Calculated properties

Compound & Theory & Remark & Schottky barrier height for electrons [eV] & Schottky barrier height for holes [eV] & experiment \\
\hline
WGe₂/SiGe(100) & r2SCAN with HSE06 band edges & - & 0.661 & 0.374 & - \\
1L HfS₂/CoSi₂(111) & r2SCAN+rVV10 with HSE06 band edges & this method failed a lab check: a barrier's change between two contacts, against spectra & 0.367 & 1.69 & - \\
1L SnS/Co(0001) & r2SCAN+rVV10 with HSE06 band edges & the sheet didn't stay whole; this method failed a lab check: a barrier's change between two contacts, against spectra & 0.900 & 1.24 & - \\
cubic MgAu(110)/rhombohedral YOF(0001) interface & r2SCAN+rVV10 with HSE06 band edges & this method failed a lab check: a barrier's change between two metals on one substrate & 1.96 & 4.70 & - \\
TiSi on ZnTe(001) & r2SCAN with HSE06 band edges & this method failed a lab check: a barrier's change between two contacts on one III–V crystal; this method failed a lab check: a barrier's change between two nitrides or other such compounds on Si or Ge & 1.12 & 0.838 & - \\
cubic ZrMo₂(111)/TiSi2-type RuAl₂(001) interface & r2SCAN+rVV10 with HSE06 band edges & this method failed a lab check: a barrier's change between two metals on one substrate & 0.783 & -0.190 & - \\
P21/c MoO2(100) on P63/mmc LiNbO2(0001) & r2SCAN+rVV10 with HSE06 band edges & this method failed a lab check: a barrier's change between two metals on one substrate & 2.25 & 0.114 & - \\
Pb/Ge(100) & r2SCAN with HSE06 band edges & - & 0.674 & -0.0209 & Pb on Ge: Schottky barrier for electrons 0.38 eV (300 K, n-type, highest reported value) \\
1L Sb₂Te₃/VSe₂ & r2SCAN+rVV10 with HSE06 band edges & this method failed a lab check: a barrier's change between two contacts, against spectra & 0.424 & 0.310 & - \\
P-6m2 LiPd(0001) on R-3m B(10-11), fit 2 & r2SCAN+rVV10 with HSE06 band edges & this method failed a lab check: a barrier's change between two metals on one substrate & 1.72 & 0.331 & - \\
P-3m1 SiTe2(0001) on F-43m AlAs(110) & r2SCAN+rVV10 with HSE06 band edges & this method failed a lab check: a barrier's change between two metals on one substrate & 1.03 & 0.950 & - \\
hexagonal TiB₂(0001)/tetragonal Ba₄As₂O(001) interface & r2SCAN+rVV10 with HSE06 band edges & this method failed a lab check: a barrier's change between two metals on one substrate & 0.918 & 0.215 & - \\
Immm Nb3B4(001) on Pca21 HfO2(100) & r2SCAN+rVV10 with HSE06 band edges & this method failed a lab check: a barrier's change between two metals on one substrate & 1.77 & 4.27 & - \\
cubic RuAl(100)/orthorhombic PbCl₂(100) interface & r2SCAN+rVV10 with HSE06 band edges & this method failed a lab check: a barrier's change between two metals on one substrate & 2.21 & 2.04 & - \\
Fm-3m NbN(100) on R-3m KLaO2(0001) & r2SCAN+rVV10 with HSE06 band edges & this method failed a lab check: a barrier's change between two metals on one substrate & 4.39 & 0.739 & - \\
R-3m Sb(0001) on Cm AlGa3N4(010) [wurtzite (11-20)] & r2SCAN+rVV10 with HSE06 band edges & this method failed a lab check: a barrier's change between two metals on one substrate & 1.81 & 1.92 & - \\